Simulation summary

| Crystal | Symmetry | Case | Functional | Remark | Result |
|---|---|---|---|---|---|
| Ru | P6_3/mmc | unsupported 0.68-nm-thick nanosheet with (11-20) faces, made, number of atomic layers: 5, T: 300 K, transport axis: [1-100] | PBEsol on rescaled r²SCAN geometries | not checked against measurements; functionals differ widely on its moments | G_ball/W 7.14 G₀/nm; Sharvin conductance per unit cross section GSh/A 0.822 ×10¹⁵ S/m²; ratio of ballistic conductance per cross-sectional area to that of the bulk 0.580; σ/σ_bulk (same constant τ) 0.216 |
| Al2Cu | I4/mcm | unsupported 1.84-nm-thick nanosheet with (110) faces, made, 17 atomic planes, both surfaces truncated at the Al plane 1.35 Å above the next Al plane, ordered array of 4.9 O adatoms per nm² on the upper surface, current in the [001] direction at 300 K | r²SCAN | not checked against measurements | Sharvin conductance per unit width with EF shifted by -0.2 eV 14.8 G₀/nm; Sharvin conductance per unit width with EF shifted by -0.1 eV 14.7 G₀/nm; Sharvin conductance per unit width with EF shifted by +0.1 eV 15.3 G₀/nm; Sharvin conductance per unit width with EF shifted by +0.2 eV 15.7 G₀/nm |
| AlCo | Pm-3m | unsupported 1.27-nm-thick nanosheet with (100) faces, made, 9 atomic planes, both outermost planes Al, [011] transport at 300 K | r²SCAN on rescaled PBEsol geometries | not checked against measurements | Sharvin conductance per unit width with EF shifted by -0.2 eV 9.75 G₀/nm; Sharvin conductance per unit width with EF shifted by -0.1 eV 9.78 G₀/nm; Sharvin conductance per unit width with EF shifted by +0.1 eV 9.26 G₀/nm; Sharvin conductance per unit width with EF shifted by +0.2 eV 10.7 G₀/nm |
| AlNi | Pm-3m | unsupported 1.21-nm-thick nanosheet with (110) faces, made, slab of 6 atomic layers, ordered O adlayer (8.6 atoms/nm²) on the top surface, 300 K, transport along [1-10] | r²SCAN | not checked against measurements | Sharvin conductance per unit width with EF shifted by -0.2 eV 8.15 G₀/nm; Sharvin conductance per unit width with EF shifted by -0.1 eV 8.11 G₀/nm; Sharvin conductance per unit width with EF shifted by +0.1 eV 7.92 G₀/nm; Sharvin conductance per unit width with EF shifted by +0.2 eV 8.28 G₀/nm |
| WC | P-6m2 | free-standing 0.76 nm thick (10-10) film, 6 atomic layers, unlike faces with the top one C-terminated, 300 K, current along [1-210] | RPBE on rescaled r²SCAN geometries | not checked against measurements; a lower magnetic state may have been missed; functionals differ widely on its moments | Sharvin conductance per unit width with EF shifted by -0.2 eV 13.2 G₀/nm; Sharvin conductance per unit width with EF shifted by -0.1 eV 12.9 G₀/nm; Sharvin conductance per unit width with EF shifted by +0.1 eV 9.41 G₀/nm; Sharvin conductance per unit width with EF shifted by +0.2 eV 7.72 G₀/nm |
| Mo | Im-3m | unsupported 1.78-nm-thick nanosheet with (110) faces, made, slab of 8 atomic layers, ordered F adlayer (7.1 atoms/nm²) on the top surface, 300 K, transport along [1-1-1] | r²SCAN | not checked against measurements | G_ball/W 24.0 G₀/nm; Sharvin conductance per unit cross section GSh/A 1.04 ×10¹⁵ S/m²; ratio of ballistic conductance per cross-sectional area to that of the bulk 0.865; σ/σ_bulk (same constant τ) 0.629; ballistic conductance normalized to the clean-film value in the same crystallographic direction 0.802 |
| CoSi2 | Fm-3m | unsupported 0.61-nm-thick nanosheet with (111) faces, made, 6 atomic layers thick, terminated on each side by Si 0.77 Å above the next Co plane before relaxation, ordered top-side F adsorption at 8.2×10¹⁴ atoms/cm², [10-1] transport at 300 K | PBEsol on rescaled r²SCAN geometries | not checked against measurements | Sharvin conductance per unit width with EF shifted by -0.2 eV 5.66 G₀/nm; Sharvin conductance per unit width with EF shifted by -0.1 eV 4.96 G₀/nm; Sharvin conductance per unit width with EF shifted by +0.1 eV 4.85 G₀/nm; Sharvin conductance per unit width with EF shifted by +0.2 eV 5.36 G₀/nm |
| Rh | Fm-3m | free-standing 1.76 nm thick (111) film, 8 atomic layers, with 8 F atoms/nm² adsorbed in an ordered layer on the top face, 300 K, current along [10-1] | PBEsol on rescaled r²SCAN geometries | not checked against measurements | Sharvin conductance per unit width with EF shifted by -0.2 eV 37.4 G₀/nm; Sharvin conductance per unit width with EF shifted by -0.1 eV 36.7 G₀/nm; Sharvin conductance per unit width with EF shifted by +0.1 eV 33.6 G₀/nm; Sharvin conductance per unit width with EF shifted by +0.2 eV 34.1 G₀/nm |
| Al3Sc | Pm-3m | unsupported 0.94-nm-thick nanosheet with (111) faces, made, number of atomic layers: 4, T: 300 K, transport axis: [1-21] | RPBE on rescaled r²SCAN geometries | not checked against measurements | Sharvin conductance per unit width with EF shifted by -0.2 eV 4.59 G₀/nm; Sharvin conductance per unit width with EF shifted by -0.1 eV 5.50 G₀/nm; Sharvin conductance per unit width with EF shifted by +0.1 eV 5.60 G₀/nm; Sharvin conductance per unit width with EF shifted by +0.2 eV 4.82 G₀/nm |
| NiSi2 | Fm-3m | unsupported 0.45-nm-thick nanosheet with (100) faces, made, 3 atomic planes, both outermost planes Si, [011] transport at 300 K | RPBE on rescaled r²SCAN geometries | not checked against measurements | G_ball/W 8.93 G₀/nm; Sharvin conductance per unit cross section GSh/A 1.52 ×10¹⁵ S/m²; ratio of ballistic conductance per cross-sectional area to that of the bulk 2.55; σ/σ_bulk (same constant τ) 3.31 |
| Ir | Fm-3m | unsupported 0.95-nm-thick nanosheet with (110) faces, made, number of atomic layers: 7, T: 300 K, transport axis: [001] | PBEsol + non-self-consistent spin-orbit coupling on rescaled r²SCAN geometries | not checked against measurements | Sharvin conductance per unit width with EF shifted by -0.2 eV 13.1 G₀/nm; Sharvin conductance per unit width with EF shifted by -0.1 eV 13.7 G₀/nm; Sharvin conductance per unit width with EF shifted by +0.1 eV 12.5 G₀/nm; Sharvin conductance per unit width with EF shifted by +0.2 eV 11.4 G₀/nm |
| NTa | P-6m2 | unsupported 1.27-nm-thick nanosheet with (10-10) faces, made, 10 atomic layers thick, inequivalent surfaces, Ta termination on top, current in the [1-210] direction at 300 K | PBEsol on rescaled r²SCAN geometries | not checked against measurements; a slightly lower magnetic state may exist | G_ball/W 8.52 G₀/nm; Sharvin conductance per unit cross section GSh/A 0.521 ×10¹⁵ S/m²; ratio of ballistic conductance per cross-sectional area to that of the bulk 11.2; σ/σ_bulk (same constant τ) 10.7 |